α-quartz SiO2 (P3221), Bi on Si's site, net spin 0 μB at charge +1 and 1 μB at charge 0 / DD-r2SCAN (remark: one vibration describes it poorly; such barriers missed their lab check, and real ones can be far lower) / classical hole capture barrier at charge 0 from the configuration coordinate diagram: 0.94 eV / Marcus barrier height for hole trapping at the defect with charge 0: 0.77 eV
aqueous oxidation of the Si-Si bond of Si(SiH3)(NH2)(OH)-SiH3 (a cluster model of silicon with nitrogen) by H2O2, reactants plus 3 explicit H2O, etchant conc. 1 M, multistep oxidative route / DLPNO-CCSD(T)/CBS//B3LYP-D4 plus ωB97M-V/SMD solvation (remark: this method missed its lab check; the change with temperature is unreliable) / log10 of the Eyring rate constant per bond (s⁻¹) at 80 °C and 1 M etchant: -1.3
interstitial O at the asymmetric 64° grain boundary (8 -9 1 12)/(3 2 -5 -18) in hcp Ru, site ranked 82 of 159 from the most stable by a learned potential, 0.8 solute atoms per nm² / r²SCAN (remark: not checked against measurements) / E_seg relative to the most stable site in bulk Ru (negative if bound): -1.10 eV
In-Ga-Zn oxide (amorphous, 10:1:1 metal atomic ratio), O atom (of a hydroxyl; neighbours In at 2.18 Å (which has 5 O), In at 2.19 Å (5 O); H at 0.982 Å; 0.98 Å from the defect) at interstitial H (charge +1; as a hydroxyl; nearest metals In at 2.6 Å, In at 2.6 Å, In at 3.0 Å, In at 3.1 Å and In at 3.2 Å), broadening of 1 eV, energy axis shifted so the ZnO peak matches experiment / LAK with a full core hole on r2SCAN geometries (remark: not checked against measurements; a learned potential made the glass; includes a lasting rearrangement of the glass) / O K-edge absorption intensity at the top of peak 1 of 2 (as a cross section): 1.21 Mb / X-ray absorption cross-section σ at the 2nd of 2 O K-edge peaks: 1.04 Mb
MnP-type palladium monosilicide, J ∥ [100] on (011), single crystal, Fuchs-Sondheimer-type diffuse surfaces with p = 0 / r2SCAN + a Boltzmann size-effect model (remark: not checked against measurements; its bulk resistivity comes from a calculation that missed its lab check) / thin-film resistivity at 295 K and 5 nm thickness: 19.6 μΩ·cm / thin-film resistivity at 295 K and 10 nm thickness: 16.0 μΩ·cm / thin-film resistivity at 295 K and 20 nm thickness: 14.0 μΩ·cm
cubic RhAl (rhodium aluminide) (Pm3̄m), V on Al's site at the antiphase boundary on (110), R = 1/2[11̄1], after in-plane sliding away from the ideal structure / r²SCAN / vanadium Bader net charge at the nearest site to the fault plane: 1.23 e / shortest interatomic distance from V at the site adjacent to the fault plane (closest site): 2.465 Å / QTAIM charge of V at a site remote from the fault: 1.13 e / V nearest-neighbour distance far from the fault plane: 2.611 Å / relaxation volume at a bulk-like site far from the fault plane: 2.1 Å^3
CH2CCHCCH adsorbed on Ni/Si-terminated NiSi(010) (axes b < a < c) / RPBE//rev-vdW-DF2 (remark: the same calculation in rev-vdW-DF2 missed its lab check) / adsorption energy ΔE_ads (exothermic negative): -3.07 eV / E_f (vs. CH₄(g), H₂(g)): 6.57 eV
In-Ga-Zn oxide (amorphous, 3:1:2 metal atomic ratio), O atom (bonded to 1 In and 2 Ga at 1.85 to 2.06 Å), defect-free, melt-quenched sample 3 / HSE06 on r2SCAN geometries (remark: such values missed their lab check; a learned potential made the glass) / ¹⁷O C_Q: 4.85 MHz
an O vacancy near the interface of amorphous Al2O3 on amorphous SiO2, 2.6 Å into the amorphous Al2O3 from interface 1, at a site bonded to 3 Al / HISS (remark: one site in one model; not converged with the cell's size; the same calculation in HSE06 missed its lab check) / effective U for charge state -1: -0.99 eV
otherwise clean silicon (001) surface with (2×1) terraces separated by rebonded SB steps, reaction H* + H* → H2(g) (recombinative desorption) at the two atoms of the upper terrace's last dimer (Si-H and Si-H), surface supercell of 4.73 nm² / r2SCAN+rVV10 (remark: not checked against measurements; other bonds change too; the steps were kept buckled, though a level form with spins is lower in some methods) / reaction energy to the separated products: 1.98 eV / product desorption energy: 0.04 eV
amorphous Al₂O₃ surface with an OH density of 7.2 nm⁻², bis(ethylbenzene)molybdenum adsorbed, supercell area of 2.22 nm² / rev-vdW-DF2//r2SCAN+rVV10 (remark: not checked against measurements; one patch of a glass that a learned potential made; the slab has a lower form) / energy of molecular adsorption, with negative values meaning bound: -0.96 eV
bare Mo(110) slab, reaction MoCl5 → MoCl4* + Cl* at a full inhibitor layer of butanal (bound by butanal → C4H7O* + ½ H2; 5.9 per nm²), supercell area of 1.54 nm² / optB88-vdW//r2SCAN+rVV10 (remark: not checked against measurements; the inhibitors move aside, over an unknown barrier; the top may be a constrained point on the way into the layer) / saddle-point energy relative to the isolated reactants: -0.57 eV
In-doped wurtzite AlN with In on 25% of cation sites, stress-free, single Al₃₆In₁₂N₄₈ special quasirandom structure, collective polarization reversal through the hexagonal-BN-like intermediate / r²SCAN (remark: the same calculation in r2SCAN+rVV10 missed its lab check; real films switch at far lower fields) / forward intrinsic coercive field (maximum-slope estimate from the switching path): 37.7 MV/cm / ideal coercive field from the steepest point of the switching energy profile, backward: 36.9 MV/cm
freestanding (010)-oriented antipolar Pbca ZrO₂ thin film with a thickness of 6 cation layers, indexed with a = 10.1 Å, b = 5.3 Å, c = 5.1 Å, no adsorbates / one-shot HSE06 on r2SCAN+rVV10 orbitals and geometries (remark: this method missed its lab check; the k-mesh can miss a band edge) / ionisation energy I from bulk Ev (mean of top and bottom faces): 9.68 eV
beta-trisilicon tetranitride, Pt_Si defect, charge +1, spin 1/2, about Cs symmetry, nucleus: Si with 4 N at 1.72 to 1.75 Å, 2.98 Å from the atom with the most spin, mean of 2 alike / HSE (remark: the isotropic part lacks core polarization) / ²⁹Si isotropic hf coupling (Axx + Ayy + Azz)/3: -6.02 MHz / anisotropic ²⁹Si hyperfine constant b (A∥ = a + 2b): -0.83 MHz
aqueous half-reaction [RuF(H2O)5]³⁺ + e⁻ ⇌ [RuF(H2O)5]²⁺ / ωB97M-V/C-PCM//B3LYP-D4 with no outer waters and a literature proton hydration energy (remark: the same calculation in ωB97M-V/SMD missed its lab check) / standard reduction potential on the SHE scale: 3.55 V
SiMe3(OEt) adsorbed on TiN(111), with a full layer of O in the places of the next N, coverage 1.08 × 10¹⁴ cm⁻², molecular state / vdW-DF2 (remark: not checked against measurements; an idealized termination; a bond of the surface opens) / adsorbate binding energy Eb (more negative = stronger binding): -1.48 eV
L12 HfRh₃ / r2SCAN + spin-orbit coupling + Boltzmann transport (remark: the same calculation in r2SCAN missed its lab check) / phonon contribution to the electrical resistivity at 295 K: 11.7 μΩ·cm / phonon contribution to the electrical resistivity at 373 K: 15.0 μΩ·cm / phonon contribution to the electrical resistivity at 673 K: 27.4 μΩ·cm
In-Ga-Zn oxide (amorphous, 1:3:2 metal atomic ratio), O atom (bonded to 1 In, 1 Ga and 1 Zn; to 1 In, 1 Ga and 2 Zn without the defect; 2.53 Å from the defect) at an O vacancy holding one H (charge +1; as H on metal; the missing O was bonded to 2 In, 1 Ga and 1 Zn; nearest metals In at 2.1 Å, In at 2.2 Å, Ga at 2.2 Å, Zn at 2.6 Å and Zn at 3.6 Å) / r²SCAN (remark: such values missed their lab check; a learned potential made the glass) / ¹⁷O C_Q: 4.16 MHz / EFG asymmetry parameter η: 0.40
Al at the coincidence interface of Rh(111) with Al-terminated α-Al2O3(0001), solute on the most open Rh site, one per 0.75 nm², 3:1 cell match, 30° rotation, Al₂O₃ strain -2.2% and -2.2% / r²SCAN (remark: not checked against measurements; an idealized interface, with no sites tried inside the Al2O3; the cell's two interfaces act on each other across the thin layer; the host has moments that may be an artifact) / energy change on moving the solute from a substitutional site in bulk Rh to the segregation site: -0.28 eV
SiFCH3* → SiCH3* + F* on Ir(111) / rev-vdW-DF2 / transition-state Si–F bond length for the bond being broken: 2.45 Å / imaginary frequency of the transition state (magnitude, rigid slab): 181 cm^-1 / transition-state net Bader charge of the adsorbate: 0.69 e / ΔZPE‡ (forward): -0.03 eV
P42/nmc tetragonal HfO₂ containing 6.25% gadolinium and 6.25% tantalum on the metal sites, relaxed lattice parameters and positions (zero stress), one Hf₂₈Gd₂Ta₂O₆₄ SQS, no configurational averaging / r²SCAN (remark: not checked against measurements; the tetragonal cell is distorted, and is tetragonal only on average) / mean electronic dielectric constant: 4.74
reaction in water in which HF and H₃O⁺ jointly split the Zr–N bond of a ZrF₃-NHZr(OH)₃ cluster mimicking an oxidized zirconium nitride surface, 3 extra explicit H2O, [preassociated etchant] = 1 M, via initial coordination of the entering group to the metal / PBE0-D3(BJ)/SMD//B3LYP-D4 (remark: this method missed its lab check; includes the metal's uptake of water; the metal may hold too few waters; forms with a further bridge, which can be much lower, were left out) / free energy of the pre-reaction complex with respect to the isolated reactants at 25 °C: -170.5 kJ/mol / relative Gibbs energy of TS1 (Zr-F formation, 25 °C, separated reactants taken as zero): -139.4 kJ/mol / Gibbs free energy of the intermediate (bond intact, new non-water ligand on the metal) relative to the separated reactants at 25 °C: -206.1 kJ/mol / ΔG_TS2 (Zr-N breaking + H transfer, T = 25 °C, relative to the free reactants): -147.1 kJ/mol / relative free energy of the product complex (PC) at 25 °C, with the sum of the isolated reactants set to zero: -248.8 kJ/mol
Al(CH₃CH(CH₃)O)I2* → AlI₂* + CH₃CH(CH₃)O* on the Al-terminated γ-TiAl(110) surface / harmonic transition-state theory on rev-vdW-DF2 (remark: this method missed its lab check on barriers) / base-10 logarithm of the forward reaction rate constant in s⁻¹ at 200 °C: 4.9 / base-10 logarithm of the forward reaction rate constant in s⁻¹ at 300 °C: 6.4 / base-10 logarithm of the forward reaction rate constant in s⁻¹ at 400 °C: 7.4 / log10 of the reverse rate constant in s⁻¹ at 300 °C, per site at unit coverages: 8.8 / log10 of the reactive sticking probability at 300 °C: 0.0